Ga3PSb2 [P3m1] by PBE -> formation energy -0.20 eV per atom
thallium gallium ditelluride [P4/mmm] by PBEsol -> formation energy -0.02 eV per atom
Al5B2N7 [R3m] by PET-OMAD-S (machine-learned potential) -> formation energy -1.19 eV per atom
BaPb2Ti3O9 [Cmmm] by MACE-MPA-0 (machine-learned potential) -> formation energy -2.70 eV per atom
Ge2Sb2STe4 [Cm] by r2SCAN -> formation energy -0.05 eV per atom
Li6CSe [P-6m2] by PBEsol -> formation energy -0.24 eV per atom
InGaBi2 [P3m1] by r2SCAN -> formation energy -0.01 eV per atom
SrVAs2 [P2_1/c] by PET-OMat-S (machine-learned potential) -> formation energy -0.58 eV per atom